Q: What does r2SCAN meta-GGA give for PbZnSSe [R3m] (in the HgZnSSe lattice)?
A: The harmonic average of the effective mass of holes over crystal directions is 1.071 mₑ.

Q: What does MS1 give for lutetium sulfide [R-3m]?
A: The harmonic average of the effective mass of holes over crystal directions is 0.838 mₑ.

Q: What does r2SCAN meta-GGA give for BeZnSe2 [Cm] (uniaxial strain ε = +1.6% along [010])?
A: The harmonic average of the effective mass of holes over crystal directions is 0.359 mₑ, the strain energy per atom is 1.543 meV/atom and the uniaxial normal stress (compression negative) is 1.625 GPa.

Q: What does rVV10 give for C6H6AlIO2 [P-1] (remark: doubtful)?
A: The harmonic average of the effective mass of holes over crystal directions is 2.414 mₑ.

Q: What does r²SCAN+D3(BJ) give for Al6Te2Se3S [P3m1] (+1% biaxial strain in the (0001) plane)?
A: The harmonic average of the effective mass of holes over crystal directions is 0.495 mₑ, the strain energy per atom is 1.803 meV/atom and the average of the two in-plane principal stresses (tension taken as positive) is 1.106 GPa.

Q: What does optB88-vdW give for beta-quartz silica (remark: doubtful)?
A: The harmonic average of the effective mass of holes over crystal directions is 2.640 mₑ.

Task: estimate the DFT (PBEsol) result for ordered Ba0.5Sr0.5Se0.75Te0.25 [I4/mmm].
Answer: harmonic average of the effective mass of holes over crystal directions 0.374 mₑ

Q: What does HSE06 hybrid DFT give for germanium dioxide [C2/m] (uniaxial strain ε = -0.5% along [001]) (remark: doubtful)?
A: The harmonic average of the effective mass of holes over crystal directions is 3.596 mₑ.

Task: estimate the DFT (PBEsol) result for Al5B2P2As5 [R3m] ((0001) in-plane biaxial strain of +3%, no out-of-plane cell relaxation) (remark: doubtful: the gap is so narrow that the bands may be inverted).
Answer: harmonic average of the effective mass of holes over crystal directions 0.217 mₑ

Task: estimate the AM05 result for Ga2Al4P3Sb3 [P-4m2] (P-4m2 ordered phase, 22% dissimilar pairs).
Answer: harmonic average of the effective mass of holes over crystal directions 0.186 mₑ

Task: estimate the DFT (PBEsol) result for Na2HgSnSe4 [I-42m] (remark: doubtful).
Answer: harmonic average of the effective mass of holes over crystal directions 0.668 mₑ

Q: What does r2SCAN meta-GGA give for In6Al2P3As5 [R3m]?
A: The harmonic average of the effective mass of holes over crystal directions is 0.173 mₑ.

Q: What does r2SCAN meta-GGA give for ordered In0.5Ga0.375Al0.125As [P-4m2]?
A: The harmonic average of the effective mass of holes over crystal directions is 0.088 mₑ and the median optical transition energy is 4.137 eV.

Q: What does r2SCAN meta-GGA give for LiIrSi2O6 [R3] (remark: doubtful)?
A: The harmonic average of the effective mass of holes over crystal directions is 3.031 mₑ.

Task: estimate the SCAN result for ordered Sc0.4In0.4Al0.2N [R3m] (at a pressure of 20 GPa).
Answer: harmonic average of the effective mass of holes over crystal directions 0.552 mₑ

Q: What does SOGGA give for tetragonal lanthanum vanadate (uniaxial strain ε = +1% along [100]) (remark: doubtful)?
A: The harmonic average of the effective mass of holes over crystal directions is 1.457 mₑ.

Q: What does vdW-DF-cx give for C16H14IN3Se2 [P1] (remark: doubtful)?
A: The harmonic average of the effective mass of holes over crystal directions is 4.118 mₑ.

Q: What does rVV10 give for C6I6 [P21/c] (-2.25% biaxial strain in the (001) plane)?
A: The harmonic average of the effective mass of holes over crystal directions is 1.018 mₑ, the strain energy per atom is 3.232 meV/atom and the average of the two in-plane principal stresses (tension taken as positive) is -1.001 GPa.

Q: What does r2SCAN meta-GGA give for zinc aluminate spinel ((111) biaxial strain, ε = +3.6%)?
A: The harmonic average of the effective mass of holes over crystal directions is 0.885 mₑ, the strain energy per atom is 32.65 meV/atom and the average of the two in-plane principal stresses (tension taken as positive) is 14.83 GPa.

Task: estimate the r2SCAN meta-GGA result for CdSnZn2Te4 [Aem2].
Answer: harmonic average of the effective mass of holes over crystal directions 0.461 mₑ

Q: What does rVV10 give for C18H10Cl2O2S2 [P-1] (at a pressure of 3 GPa) (remark: doubtful)?
A: The harmonic average of the effective mass of holes over crystal directions is 3.012 mₑ.

Q: What does DFT-LDA give for BaCrO4 [I41/a] (at 5 GPa)?
A: The harmonic average of the effective mass of holes over crystal directions is 2.170 mₑ.

Task: estimate the DFT (PBEsol) result for H8Ni3P2O12 [P21/c] (remark: doubtful).
Answer: harmonic average of the effective mass of holes over crystal directions 7.948 mₑ

Task: estimate the DFT (PBEsol) result for YTaBi2O8 [Imm2].
Answer: harmonic average of the effective mass of holes over crystal directions 1.985 mₑ, VRH shear modulus G 62.84 GPa, Young's modulus (Voigt–Reuss–Hill average) 166.3 GPa, maximum zone-centre phonon frequency ω_max of the modelled cell 763.6 cm-1, Poisson's ratio from the Hill-averaged bulk and shear moduli 0.323 and isotropic aggregate V_P 5.476 km s⁻¹